DFT results

With HSE06 (relaxed in HSE06), we obtain for H interstitial in amorphous In-Ga-Zn-O (In:Ga:Zn = 2:1:1) (model 1 (171 atoms/cell), Fermi level at E_C, reservoir ½H2) (remark: a learned potential made the glass; not checked against measurements) a formation energy at the most stable site (charge +1) of -1.05 eV and a formation energy at the most stable site (charge -1, counting only the hydride at -1) of 0.72 eV.
Calculations on the splitting of a free SeO2(OH)2 molecule into neutral SeO(OH)2 and O fragments with r²SCAN-D4//ωB97X-D3(BJ) (remark: not checked against measurements) yield a bond dissociation energy at 0 K of 2.59 eV.
With r²SCAN+rVV10, we obtain for tetragonal (P42/nmc) ZrO2 (clamped to the polar phase's (011) plane at -1% biaxial strain, in its own lowest orientation) a volume per cation site of 33.51 Å³ and a mean in-plane stress (positive if tensile) of -1.2 GPa.
Calculations on the reaction Al(CH3)2ClI* → Al(CH3)2Cl* + I* on Al-terminated Al3Ta(110) with harmonic transition-state theory on rev-vdW-DF2 (remark: this method missed its lab check on barriers; an earlier saddle may be higher; only an estimate, as no saddle converged) yield a log10 of the forward rate constant in s⁻¹ (200 °C) of 11.2, a log10 of the forward rate constant in s⁻¹ (300 °C) of 11.2, a log10 of the forward rate constant in s⁻¹ (400 °C) of 11.2 and a log10 of the backward rate constant in s⁻¹ (300 °C, per site at unit coverages) of 8.5.
Calculations on a Zn atom (bonded to 4 O; 3.23 Å from the defect) at an O vacancy (charge +2; the missing O was bonded to 1 In, 1 Ga and 2 Zn; nearest metals In at 2.4 Å, Zn at 2.4 Å, Ga at 2.6 Å, Zn at 3.0 Å and Zn at 3.2 Å) in a-InGaZnO4 model prepared by cooling at 270 K/ps with HSE06 on r²SCAN geometries (remark: such values missed their lab check; a learned potential made the glass) yield a quadrupole coupling C_Q of ⁶⁷Zn of -21.1 MHz.
Calculations on an M-phase (P21/c) HfO2 (001) film with 6 layers of metal ions and vacuum on both sides (in-plane lattice: relaxed, reference area: as cut, surfaces: bare) with HSE06 on r²SCAN+rVV10 geometries (remark: not checked against measurements; the k-mesh can miss a band edge) yield an ionisation energy (mean of both faces) of 8.65 eV, an electron affinity (mean of both faces) of 2.92 eV and a theoretical band gap (counting any surface states) of 5.73 eV.
With r²SCAN+rVV10, we obtain for one HF molecule in organosilicate glass (SiCOH) with one methyl group to three Si (modelled as Si30C10O55H30) (at one cell's lowest site, centred 2.62 Å from the nearest atom of the undisturbed glass, closest contact H to O 1.67 Å) (remark: not checked against measurements; the glass is a bond-switching model) a solution energy (from the free gas, negative if bound) of -0.56 eV and a zero-point correction to the solution energy of 0.07 eV.
With r²SCAN-D4/SMD//B3LYP-D4 with no outer waters and a literature proton hydration energy, we obtain for the aqueous equilibrium [Ga(NH3)(H2O)5]³⁺ ⇌ [Ga(NH3)(OH)(H2O)4]²⁺ + H⁺ (remark: the same calculation in ωB97M-V/SMD missed its lab check; the method's mean absolute error on like measurements is 4.0 log units) a pKa at 25 °C of -3.2.